{"compound": "Ga2B5N6P", "space_group": "R3m", "method": "PBEsol", "volume [Å³ per atom]": 8.2}
{"compound": "ZrAuIn", "space_group": "P63/mmc", "method": "r2SCAN", "volume [Å³ per atom]": 20.4}
{"compound": "ClLi4N", "space_group": "R-3m, rhombohedral", "system": "biaxially strained by -1% in the (0001) plane", "method": "LDA", "volume [Å³ per atom]": 11.8}
{"compound": "AuK3SSe", "space_group": "R3c, rhombohedral", "method": "r2SCAN+D3(BJ)", "volume [Å³ per atom]": 32.3}
{"compound": "PtAu", "space_group": "Pmmn", "method": "PBEsol", "volume [Å³ per atom]": 16.0}
{"compound": "Ga3Sb2", "space_group": "P-3m1", "method": "PET-MAD-S 1.6 (machine-learned potential)", "volume [Å³ per atom]": 24.8}
{"compound": "CuRh2Si", "space_group": "Fm-3m, cubic", "method": "PBEsol", "volume [Å³ per atom]": 12.3}
{"compound": "ordered Mg1.5Zn0.5In", "space_group": "P4/mmm, tetragonal", "method": "LDA", "volume [Å³ per atom]": 20.6}
{"compound": "Ga2Al4N3As3", "space_group": "Cm", "system": "+1.6% uniaxial strain along [100]", "method": "LDA", "volume [Å³ per atom]": 15.8}
{"compound": "Zn6GeO8", "space_group": "Fm-3m", "method": "r2SCAN+D3(BJ)-ATM", "volume [Å³ per atom]": 10.1}
{"compound": "GeN4SiZn2", "space_group": "I-42m, tetragonal", "system": "under uniaxial strain of -2% in the [001] direction", "method": "r2SCAN", "volume [Å³ per atom]": 10.7}
{"compound": "K2MgSnSe4", "space_group": "I-4", "method": "LDA", "volume [Å³ per atom]": 29.2}